* wolframite InTaO4 (P2/c), -0.5% uniaxial strain along [010]: HISS calculated bandgap energy 6.21 eV
* Ta2Os (P-3m1, No. 164): SCAN (remark: doubtful: it includes the strain energy of another functional's geometry) heat of formation -0.41 eV/atom
* monoclinic Cu2GeS3, +0.75% biaxial strain in the (001) plane: r²SCAN energy relative to the unstrained structure 1.076 meV/atom, mean in-plane normal stress in the tension-positive convention 1.248 GPa
* Co2CuAl3 (Cmmm, No. 65): r²SCAN heat of formation -0.42 eV/atom
* CdI2-type TiTe2, +1.5% uniaxial strain along [1-100]: LDA (remark: without LO-TO splitting) maximum zone-center phonon frequency (no LO-TO splitting) 275 cm-1
* Cd4PbS3Te2 (R3m, No. 160): HSE06 calculated bandgap energy 1.08 eV
* TiMoRu2 (Cmcm, No. 63): OFR2 near-Fermi-level density of states (DOS, window half-width ≈ 0.2 eV) 0.890 states/eV per atom
* anti-ReO3 Cu3N: AM05 (remark: doubtful: the gap is so narrow that the bands may be crossed or inverted) calculated bandgap energy 0.08 eV; vs expt.: band gap 1.75 eV
* RaCd2Sb2 (P-3m1, No. 164): WC near-Fermi-level density of states (DOS, window half-width ≈ 0.2 eV) 0.056 states/eV per atom
* ordered AlAs0.4Sb0.6 (R3m, No. 160): r²SCAN (remark: without LO-TO splitting) maximum zone-center phonon frequency (no LO-TO splitting) 370 cm-1
* 2H-SnS2 (P-3m1, No. 164), -3% uniaxial strain along [1-100], other dimensions held: r2SCAN+D3(BJ) ⟨d_NN⟩ 2.531 angstrom, minimum distance from S to its nearest neighbors 2.531 angstrom, longest S bond length in the first coordination shell 2.564 angstrom
* MgCd2InPd6Si2 (R3m, No. 160): PBEsol near-Fermi-level density of states (DOS, window half-width ≈ 0.4 eV) 0.362 states/eV per atom, shear modulus (VRH average) 46.70 GPa, aggregate Young's modulus Y (VRH) 126.4 GPa, C11 202.2 GPa, C12 107.1 GPa, C13 106.6 GPa
* Na3BiS4 (I-42m, No. 121): PBEsol volume per atom 29.5 A^3/atom
* Sc2S2Se (R-3m, No. 166): r2SCAN+D3(BJ) lowest zone-center optical phonon frequency (negative if imaginary) 86.07 cm-1
* Ba3HfZr2O9 (P-3m1): MACE-MPA-0 (machine-learned potential) (remark: without LO-TO splitting) maximum zone-center phonon frequency (no LO-TO splitting) 744 cm-1
* Ga3Al2N4P (Cm, No. 8), +2% biaxial strain in the (010) plane: PET-OMat-S (machine-learned potential) volume per atom 13.1 A^3/atom